Calculated properties

RPBE-D3//r2SCAN+rVV10 predicts that XeF2 adsorbed on germanium (100)-(2×1) terminated with one Cl per dimer atom (coverage 0.78 per nm², intact) (remark: not checked against measurements; at best metastable, as a reacted form is lower in r2SCAN+rVV10) has an adsorption energy (negative if bound) of -0.25 eV.
DFT-r2SCAN predicts that an extra Al atom in amorphous Ru50Zr50 (relaxed from the largest voids, mean over sites) (remark: not checked against measurements; a learned potential made the glass) has a solution energy relative to bulk Al of -0.75 eV and a dissolution energy at the saddle point of the lowest-barrier hop, relative to bulk Al of 0.33 eV.
DFT-PBEsol predicts that Si-doped t-Hf0.5Zr0.5O2 (P42/nmc, 6.25% Si on cation sites) (clamped to the polar phase's (111) plane at 0% biaxial strain, in its own lowest orientation, one quasi-random Hf15Zr15Si2O64 cell) (remark: the same calculation in r2SCAN+rVV10 missed its lab check; the tetragonal cell is distorted, and is tetragonal only on average) has an average low-frequency dielectric constant at constant strain of 34.9, a static ε^S33 in the film frame, fourfold axis at ~55° to the film normal of 35.7, a smallest principal component of the clamped static dielectric tensor of 19.5, an intermediate principal static dielectric constant (strain-clamped) of 41.5 and a largest principal static dielectric constant at fixed strain of 43.8.
r2SCAN ΔSCF on r2SCAN+rVV10 geometries gives a surface Ru atom (bonded to 6 Al and 4 Ru, and to S of the adsorbate; 0.1 Å above the adsorbate-free surface's top heavy atom; one of 2 alike) beside reacted COS (split into CO (on Ru) and S (on Al and Ru)) on bare RuAl(110) (coverage 1.00 per nm²) (remark: its lab check passed, but had no case like this; other products may be lower) a ruthenium 3d5/2 core-electron binding energy shift (ΔCEBE) from the same level in the substrate of 0.32 eV, an initial-state contribution to the substrate-referenced ruthenium 3d5/2 binding-energy shift of 0.40 eV and a final-state relaxation term in BE(Ru 3d5/2) − BE(substrate Ru 3d5/2) of -0.08 eV.
DFT-HSE06 gives Si-site Ag (Ag_Si) in beta-silicon nitride (net spin 1 μB at charge -2 and 0 μB at charge -3) (remark: such barriers missed their lab check, and real ones can be far lower) a classical activation energy for electron capture at charge -2, from the CC diagram of 1.85 eV, a ΔEb for e⁻ capture (Marcus), initial charge state -2 of 1.37 eV and an activation barrier for capture of a hole at charge -3, Marcus model of 2.46 eV.
one-shot HSE06 on r2SCAN+rVV10 orbitals and geometries gives a free-standing (001) film of 6 cation layers cut from polar orthorhombic (Pca21) ZrO2 (polar axis c, with 2 NH3 taken up on each face per 27 Å² cell, faces named by its polarization as cut) (remark: not checked against measurements) an E(parent bulk) − E(monoclinic P21/c bulk) of 62.4 meV per cation.
CCSD(T)//ωB97X-D3(BJ) predicts that the VOCl2 + Cl channel of gas-phase VOCl3 dissociation (remark: not checked against measurements; some of this molecule's thresholds have a large triples correction) has a D_0 of 3.47 eV.
DFT-PBEsol predicts that fcc-Rh(111)/rs-TaN(001)/fcc-Rh(111) with a 4-atomic-layer TaN film (listed from the bottom up, matched at 15:10:15 surface cells, strained by up to 2.2%, each crystal's close-packed rows turned from the last one's by 4° then 4°, the two leads twinned) (remark: the same calculation in r2SCAN missed its lab check; an idealized interface) has a W_adh (TaN/upper Rh) of 4.17 J/m^2.
rev-vdW-DF2 on r2SCAN+rVV10 geometries gives single Co atom on freestanding 1T-ZrS2 monolayer with two S vacancies at nearest sites on opposite faces (remark: the same calculation in r2SCAN+rVV10 missed its lab check; the empty opening is metastable) a −ΔE_ads at the most stable site, relative to the free atom of 5.02 eV, an energy of the transition state for crossing the sheet, with the free atom as zero of -3.41 eV, an energy of the lowest-energy site referenced to the adatom on the pristine sheet of -0.98 eV and a saddle-point energy for permeation through the sheet, relative to an adatom on the pristine sheet of 0.63 eV.
RPBE gives Th at the Σ3 (111)[1-10] symmetric tilt grain boundary in fcc Ir (one solute atom per 0.77 nm²) (remark: only its sign in r2SCAN was checked against measurements) a Rice-Wang embrittlement energy per solute atom, signed negative for embrittlers and positive for cohesion enhancers, solute at its lowest-energy site on either fracture surface of -3.60 eV.
r2SCAN on r2SCAN+rVV10 geometries gives a surface Rh atom (bonded to 9 Rh, and to P and Cl of the adsorbate; 0.2 Å above the adsorbate-free surface's top heavy atom) beside reacted PCl3 (split into P (on Rh) and 3 × Cl (on Rh)) on clean Rh(111) surface (coverage 1.01 per nm²) (remark: other products may be lower) a ground-state Bader charge of Rh of 0.03 e and a Bader charge on core-ionised Rh, counting the hole's positive charge of -0.08 e.
RPBE gives W substituting for Si at the coincidence interface of tetragonal WSi2(110) with Ta-terminated WC-type TaN(0001) (one antisite atom per 0.71 nm², matched at 4:9 surface cells, rotated by 0.2°, TaN strained by 3.1% and 2.3%) (remark: not checked against measurements; an idealized interface, with no sites tried inside the TaN) an E_seg at the most stable segregation site, relative to a substitutional site in bulk WSi2 (negative if bound) of -2.89 eV.
r2SCAN+rVV10 gives a single Ru adatom on bare CoSi2(111), ending in a Si-Co-Si trilayer (remark: this method missed its lab check on metal adatoms; functionals disagree on its spin) an adatom adsorption energy, E_ads = E(slab+atom) − E(slab) − E(atom) of -6.938 eV.
HISS + one-dimensional multiphonon theory with HSE06 coupling predicts that a gallium–oxygen divacancy (V_Ga–V_O) in IGZO (P2/m, #10) (with its cations ordered, on the O site with 2 Ga + 2 Zn neighbours at a mean 1.99 Å, net spin 1 μB at charge 0 and 0 μB at charge -1) (remark: such values missed their lab check badly, and real capture can be far faster) has a direct NMP electron capture cross section, 300 K, charge state 0 of 9.4e-19 cm².
LAK on r2SCAN geometries gives a Zn atom (neighbours O at 1.97, 1.98 and 2.01 Å; nearest metal Zn at 2.74 Å; 1.86 Å from the defect) with the most spin in its sphere at an O vacancy (charge +1; the missing O was bonded to 1 In, 1 Ga and 2 Zn; nearest metals Zn at 1.9 Å, Zn at 1.9 Å, In at 2.2 Å, Ga at 2.9 Å and Ga at 3.6 Å) in amorphous In-Ga-Zn oxide (In:Ga:Zn = 1:1:2) (remark: not checked against measurements; a learned potential made the glass; it may ionize in a larger cell; the isotropic part lacks core polarization; this form is never the stable one in HSE06) an isotropic value of the ⁶⁷Zn hyperfine A tensor of 243 MHz, a smallest-magnitude principal component of the zinc-67 hyperfine interaction of 232 MHz, an intermediate-magnitude principal value of the ⁶⁷Zn hyperfine tensor of 236 MHz and a largest-magnitude principal value of the ⁶⁷Zn hyperfine tensor of 262 MHz.
CCSD(T)//ωB97X-D3(BJ) predicts that the gas-phase dissociation WOF4 → WOF3 + F (remark: not checked against measurements) has a D_0 of 5.55 eV.